DFT results

Hf6NiGa2 (space group P-62m) | r2SCAN+rVV10 | cell volume per atom 19.0 Å3/atom
Na4NpO5 (space group #87), neutral O monovacancy | r2SCAN+U | change in net magnetic moment per vacancy 0.00 Bohr magnetons
Ra4HfO6 (space group #167) | DFT (r2SCAN) | theoretical VBM–CBM gap 2.93 eV
ZrCoBi (space group #216) | r2SCAN+rVV10 | cell volume per atom 19.5 Å3/atom
(1 0 -2) TaSb3O8 surface (space group #7) | DFT (r2SCAN) | surface energy γ 0.92 J/m2
La3SiO2N3 (space group Fmm2), (110) surface | DFT (r2SCAN) | surface energy γ 1.34 J/m2
tetragonal niobium oxyphosphate | hybrid DFT (HSE06) | theoretical VBM–CBM gap 4.97 eV
(0 1 0) Y5Te3 surface (space group #62) | DFT (r2SCAN) | surface energy γ 0.64 J/m2